Simulation summary

[HSE06] a Zn vacancy with added 2 H near the interface of amorphous Al2O3 on ZnO(11-20), 2.3 Å into the ZnO from interface 1 (remark: one site in one model; this method missed its lab check): Fermi contact coupling of 17O at the atom carrying the most spin, charge state +1 = -63.8 MHz
[RPBE//rev-vdW-DF2] AlH3(N(CH3)3) adsorbed on Rh(111) precovered with 1.9 acac per nm², 1.57 nm² cell, acac: acetylacetonate (remark: the same calculation in rev-vdW-DF2 missed its lab check on clean surfaces; it may split as it lands; the clean surface's cell may differ in width): ΔE_ads relative to the clean surface (positive = weaker adsorption) = 0.78 eV
[HSE06] Si dangling bond (backed by two Si and one O) with added O near the interface of HfO2/SiO2 on Si(001), 0.5 Å inside the Si from interface 4, where its bottom (001) surface meets SiO2 (remark: one site in one model; the site was built around H, so may be tight; a lower structure may be missing; the passivant also bonds to other atoms; includes a wider rearrangement of the stack; not checked against measurements): defect passivation energy with chemical potentials set by O2 molecules (Fermi energy at Si midgap, negative if exothermic) = -3.53 eV, passivation energy using H2O, liberating H2, negative when exothermic, with EF at gap centre of Si = -0.92 eV
[G0W0@ωB97X-D3(BJ)//ωB97X-D3(BJ)] gaseous ZrS, name: zirconium monosulfide (remark: not checked against measurements; a ground state's spin is unsure; spin-contaminated): binding energy of occupied level 1, counted from the highest, with levels of like energy grouped = 7.0 eV, binding energy of occupied level 2, counted from the highest, with levels of like energy grouped = 9.4 eV, binding energy of occupied level 3, counted from the highest, with levels of like energy grouped = 9.9 eV, binding energy of occupied level 4, counted from the highest, with levels of like energy grouped = 19.2 eV, binding energy of occupied level 5, counted from the highest, with levels of like energy grouped = 37.2 eV